Simulation summary

According to PBEsol ΔSCF on r²SCAN+rVV10 geometries, an F atom (in F5Mo; bonded to Mo, and to Hf of the surface) of reacted MoF6 (split into F5MoO (with O from the slab, on Hf) and F (on Hf)) on hydroxyl-covered monoclinic HfO2(001) with a bridging OH density of 7.6 × 10¹⁴ cm⁻² (coverage 0.95 × 10¹⁴ cm⁻²) (remark: not checked against measurements; other products may be lower) has a chemical shift ΔE_b of the fluorine 1s binding energy relative to fluorine bonded to molybdenum in MoF6 vapour of -3.22 eV.
At the binary-encounter-Bethe (BEB) theory on G0W0 levels//ωB97X-D3(BJ) level, gaseous BMe2 (name: dimethylboron) (remark: not checked against measurements) shows a Maxwellian-averaged ionization rate coefficient at an electron temperature of 2 eV of 4.3e-16 m³/s, a Maxwellian-averaged ionization rate coefficient at an electron temperature of 3 eV of 2.5e-15 m³/s, a Maxwellian-averaged ionization rate coefficient at an electron temperature of 5 eV of 1.3e-14 m³/s and a Maxwellian-averaged ionization rate coefficient at an electron temperature of 10 eV of 6.4e-14 m³/s.
According to ωB97M-V/SMD//B3LYP-D4, the aqueous cleavage of the Si-N bond of SiF3-N(CH3)2 (a cluster model of SiCN) by F⁻ (3 further explicit waters, etchant at 1 mol/L, associative path) (remark: this method missed its lab check; in ωB97M-V/SMD it lies below a neighboring minimum, so is no barrier from that side) has a free energy of the Si–F bond-forming transition state TS1 relative to the isolated reactants at 25 °C of 35.7 kJ mol⁻¹, a Gibbs free energy change ΔG on going from the separated reactants to the second TS (Si–O bond formation) at 25 °C of 7.3 kJ mol⁻¹ and a Gibbs free energy of TS3 (3 H transfers) relative to the separated reactants at 25 °C of 10.5 kJ mol⁻¹.
At the r²SCAN+rVV10 in VASP level, a single Bi adatom on 1L-MoTe2 (remark: this method missed its lab check on barriers) shows an adatom migration barrier for hopping in the most favourable direction of 0.040 eV.
At the RPBE level, a threefold-coordinated As with a dangling bond (bonded to one Al, one Ga and one In) near the interface of Al2O3 on As-terminated (001) In0.5Ga0.5As (1.1 Å into the In0.5Ga0.5As from interface 1, the upper As-terminated (001) face of In0.5Ga0.5As against Al2O3, total charge 0, reaction: among the atoms of As-H + HF, a step that breaks As-H, Al-O and F-H and forms As-As, O-Al, O-Al, Al-O, Al-O and H-H) (remark: one path at one site in one model; an end point may not be fully relaxed; may include a change elsewhere in the stack; not checked against measurements) shows an E_IS − [E(neutral passivated site) + E(HF, gas)] of 0.92 eV and a FS energy vs. lone neutral passivated center and HF(g) of -0.69 eV.
At the PBEsol on rescaled r²SCAN geometries level, the Br–vacancy complex in Pt (platinum) [Fm-3m, No. 225] (Br coordinated by 12 Pt, vacancy formation energy included, Br referenced to gas-phase Br2) (remark: not checked against measurements; run without spin, though r2SCAN would give the crystal moments) shows an energy of solution ΔE_sol (ZPE not included) of 2.55 eV and a solution energy including r2SCAN zero-point energy of 2.56 eV.
At the ωB97M-V//ωB97X-D3(BJ) level, gaseous Cu(nacnac)(C2H4) (name: (N,N'-dimethyl-2,4-pentanediiminato)(ethylene)copper) (remark: the ion is at best metastable) shows a proportion of C 2p character in the extra electron's orbital at the rearranged anion geometry of 72 %, a proportion of N 2p character in the extra electron's orbital at the rearranged anion geometry of 20 % and a ⟨r²⟩^(1/2) of the extra electron's orbital in the rearranged anion of 2.4 Å.
At the DFT-HSE06 level, a single silicon vacancy near the boundary between SiO2 and (110) Si0.75Ge0.25 epitaxially strained to Si (6.5 Å from interface 2 on the Si0.75Ge0.25 side, at a site with 2 Ge and 2 Si nearest neighbours) (remark: one site in one model) shows a net spin moment of the cell at charge 0 of 0.00 μB and a shortest distance between neighboring atoms across the vacancy, Si-Ge, charge state 0 of 2.86 Å.
According to DFT-r2SCAN, diffusion of the pair of substitutional C and a vacancy on N sites along the (10-12) twin boundary in WC-type TaN (remark: not checked against measurements) has a diffusion barrier along [1-210] of 3.40 eV, a diffusion barrier along [10-1-1] of 4.43 eV, an excess migration barrier over bulk for the easiest direction of -1.16 eV and a migration barrier in the easiest direction minus the bulk's, plus the segregation energy of -2.81 eV.
At the r²SCAN+rVV10 level, the etch step (*Si)SiH3 + *Si-H → *Si-*Si + SiH4(g) (SiH4 leaving, with a neighbour's H; once the site has reacted with 2 H2) on Si(110) with a monolayer of H (one on each outermost Si atom) (1.25 nm² surface cell) (remark: this method missed its lab check on barriers; a higher saddle may lie on the way; the saddle covers only part of the step) shows an E_a of 1.52 eV.
At the ωB97M-V//ωB97X-D3(BJ) level, the homogeneous gas reaction in which SiBr4 and SiH2Cl2 swap ligands to yield SiHBr3 and SiHBrCl2 (remark: not checked against measurements) shows an enthalpy of reaction at 298 K of -7.7 kJ mol⁻¹, a Gibbs free energy change for the reaction at 100 °C and 1 bar of -15.9 kJ mol⁻¹, a Gibbs free energy change for the reaction at 200 °C and 1 bar of -18.4 kJ mol⁻¹, a Gibbs free energy change for the reaction at 300 °C and 1 bar of -21.0 kJ mol⁻¹ and a Gibbs free energy change for the reaction at 400 °C and 1 bar of -23.6 kJ mol⁻¹.
At the DFT-HSE06 level, Mo at an interstitial site in Ge4SeS3 [P-1, No. 2] (chemically ordered alloy) (remark: a lower state may be missing; less sure for a partly filled d or f shell; a charge may not be stable; this method missed its lab check) shows a trap level E_t − E_v (+4/+3) of 0.12 eV, a trap depth E_c − E_t (+4/+3) of 1.52 eV, a trap level E_t − E_v (+3/+2) of 0.31 eV, a trap depth E_c − E_t (+3/+2) of 1.33 eV, a trap level E_t − E_v (−2/−4) of 1.51 eV and a trap depth E_c − E_t (−2/−4) of 0.13 eV.